Calculated properties

[rev-vdW-DF2] CH3CHOH on the Ru(0001) surface at a 2,3-dimethyl-1,3-butadiene precoverage of 1.3 molecules nm⁻², 1.59 nm² cell, dmbd: 2,3-dimethylbutadiene: O-H bond length of the adsorbed species = 0.98 Å